First-principles data

Task: estimate the MACE-MPA-0+D3(BJ) (machine-learned potential) result for a neutral O interstitial (O_i) in BaGa in R-3m (28-atom simulation cell, Ba-rich chemical potentials).
Answer: E_f -4.60 eV

Task: estimate the SevenNet-l3i5+D3(BJ) (machine-learned potential) result for a neutral H interstitial (H_i) in RbLiSnF6 in P312 (27-site supercell, all Δμ = 0 relative to the elemental phases).
Answer: E_f 1.31 eV

Task: estimate the DFT (LDA) result for a neutral vacancy on the Ca sublattice (V_Ca) (site 1 of 2) in Ca3MgIn12 in P4/mmm (32-site supercell, all Δμ = 0 relative to the elemental phases) (remark: doubtful: it includes the strain energy of another functional's geometry).
Answer: E_f 2.27 eV

Task: estimate the DFT-PBEsol result for a neutral Pt-on-Cu antisite in HfPt6Cu in P4/mmm (32-atom cell, from the pure elements).
Answer: E_f 0.58 eV

Task: estimate the PET-OMAD-S (machine-learned potential) result for a neutral vacancy on the P sublattice (V_P) in YRh5SnP2 in P4/mmm (36-site supercell, all Δμ = 0 relative to the elemental phases).
Answer: E_f 3.48 eV

Task: estimate the DFT-HSE06 result for a neutral vacancy on the Ga sublattice (V_Ga) (10-fold site) in YGa3Al2 in P-3m1 (36-site supercell, all Δμ = 0 relative to the elemental phases) (remark: doubtful: it includes the strain energy of another functional's geometry).
Answer: E_f 1.58 eV

Q: What does TPSS give for a neutral vacancy on the Si sublattice (V_Si) (11-fold site) in Ta2Ru3Si2 in R3m (28-site supercell, all Δμ = 0 relative to the elemental phases) (remark: doubtful: it includes the strain energy of another functional's geometry)?
A: The E_f is 5.17 eV.

Task: estimate the SevenNet-l3i5 (machine-learned potential) result for a neutral Zr self-interstitial (Zr_i) in K2ZrTaO6 in Fm-3m (40-site supercell, all Δμ = 0 relative to the elemental phases).
Answer: E_f -6.96 eV

Q: What does PET-OMAD-S (machine-learned potential) give for a neutral N interstitial in HfZr2N3 in P-6m2 (48-atom cell, from the pure elements)?
A: The E_f is 2.87 eV.

Q: What does DFT-PBEsol give for neutral antisite Fe on the Hf sublattice (Fe_Hf) (next to 7 Co and 1 Fe) in Hf3FeCo2 in P-3m1 (36-site supercell, all Δμ = 0 relative to the elemental phases)?
A: The E_f is 1.39 eV.

Task: estimate the DFT-HSE06 result for a neutral vacancy on the Ru sublattice (V_Ru) in ScRuNiSi2 in I-4m2 (25-site supercell, all Δμ = 0 relative to the elemental phases) (remark: doubtful: it includes the strain energy of another functional's geometry).
Answer: E_f 2.12 eV

Task: estimate the optB86b-vdW result for a neutral vacancy on the B sublattice (V_B) (next to 3 As and 1 Sb) in B6P2AsSb3 in P3m1 (48-site supercell, all Δμ = 0 relative to the elemental phases) (remark: doubtful: it includes the strain energy of another functional's geometry).
Answer: E_f 1.34 eV

Q: What does DFT (LDA) give for a neutral In self-interstitial (In_i) in In2GaAl3P6 in Pm (24-site supercell, all Δμ = 0 relative to the elemental phases)?
A: The E_f is 3.60 eV.

Task: estimate the DFT-HSE06 result for neutral antisite Nb on the Ta sublattice (Nb_Ta) (site 2 of 3) in Ta5NbMo6 in Immm (24-site supercell, all Δμ = 0 relative to the elemental phases) (remark: doubtful: it includes the strain energy of another functional's geometry).
Answer: E_f 0.13 eV

Q: What does PET-OMat-S (machine-learned potential) give for a neutral vacancy on the Zr sublattice (V_Zr) (next to 6 Al, 7 Ni and 1 Pd) in Zr2PdNi3Al2 in P3m1 (32-site supercell, all Δμ = 0 relative to the elemental phases)?
A: The E_f is 4.12 eV.

Q: What does DFT-HSE06 give for a neutral Pt vacancy (5-fold site) in Ca2Pt3AgGe4 in P-4m2 (30-atom cell, from the pure elements) (remark: doubtful: it includes the strain energy of another functional's geometry)?
A: The E_f is 2.37 eV.

Task: estimate the DFT-PBEsol result for a neutral vacancy on the La sublattice (V_La) in LaPt4Zn in F-43m (24-site supercell, all Δμ = 0 relative to the elemental phases).
Answer: E_f 4.28 eV

Q: What does SevenNet-l3i5 (machine-learned potential) give for a neutral vacancy on the P sublattice (V_P) in In4PAsSb2 in P-4m2 (32-site supercell, all Δμ = 0 relative to the elemental phases)?
A: The E_f is 1.62 eV.

Task: estimate the TM result for a neutral H interstitial (H_i) in TlYbS2 in R-3m (28-site supercell, all Δμ = 0 relative to the elemental phases) (remark: doubtful: it includes the strain energy of another functional's geometry).
Answer: E_f 1.62 eV

Task: estimate the r²SCAN+D3(BJ) result for neutral antisite S on the W sublattice (S_W) in WSnS4 in P-3m1 (48-site supercell, all Δμ = 0 relative to the elemental phases).
Answer: E_f 5.70 eV

Task: estimate the BEEF-vdW result for neutral antisite Ir on the Nb sublattice (Ir_Nb) (12-fold site) in Nb4Ru5Ir in P-1 (30-site supercell, all Δμ = 0 relative to the elemental phases) (remark: doubtful: it includes the strain energy of another functional's geometry).
Answer: E_f 0.56 eV

Task: estimate the r²SCAN+D3(BJ) result for a neutral Cu-on-Au antisite (11-fold site) in Au7CuAl2 in I4/mmm (30-atom cell, from the pure elements).
Answer: E_f 0.42 eV

Q: What does DFT-HSE06 give for a neutral vacancy on the Al sublattice (V_Al) (site 1 of 3) in WAl3 in Pmm2 (32-atom simulation cell, Al-rich chemical potentials) (remark: doubtful: it includes the strain energy of another functional's geometry)?
A: The E_f is 1.25 eV.

Task: estimate the DFT (LDA) result for a neutral Ag vacancy (6-fold site) in CsAg3Br6 in P1 (30-atom cell, from the pure elements) (remark: doubtful).
Answer: E_f 1.17 eV

Task: estimate the LAK result for a neutral vacancy on the In sublattice (V_In) in Zr3InN in Cmcm (30-site supercell, all Δμ = 0 relative to the elemental phases) (remark: doubtful: it includes the strain energy of another functional's geometry).
Answer: E_f 2.58 eV

Task: estimate the DFT-HSE06 result for a neutral vacancy on the Mg sublattice (V_Mg) in SrMg2Pd in Cmcm (32-site supercell, all Δμ = 0 relative to the elemental phases) (remark: doubtful: it includes the strain energy of another functional's geometry).
Answer: E_f 1.17 eV

Task: estimate the DFT-r2SCAN result for a neutral Ag vacancy in CoNi2AgAl4 in P4/mmm (32-atom cell, from the pure elements).
Answer: E_f -0.02 eV

Task: estimate the DFT-r2SCAN result for neutral antisite Cl on the Tc sublattice (Cl_Tc) in TcF2Cl2 in Cmmm (30-site supercell, all Δμ = 0 relative to the elemental phases) (remark: doubtful: it includes the strain energy of another functional's geometry).
Answer: E_f 6.02 eV

Task: estimate the DFT-r2SCAN result for a neutral K interstitial in K2NaMnCl6 in I4/m (30-atom cell, from the pure elements).
Answer: E_f -2.08 eV

Task: estimate the DFT-PBEsol result for a neutral Al vacancy in NbNi2Al in P63/mmc (32-atom cell, from the pure elements).
Answer: E_f 3.37 eV

Task: estimate the DFT-r2SCAN result for a neutral K self-interstitial (K_i) in K4OBr2 in I4/mmm (35-site supercell, all Δμ = 0 relative to the elemental phases).
Answer: E_f 1.40 eV

Q: What does DFT-HSE06 give for a neutral vacancy on the La sublattice (V_La) in SrLaPt2P2 in P6_3/mmc (36-site supercell, all Δμ = 0 relative to the elemental phases) (remark: doubtful: it includes the strain energy of another functional's geometry)?
A: The E_f is 5.72 eV.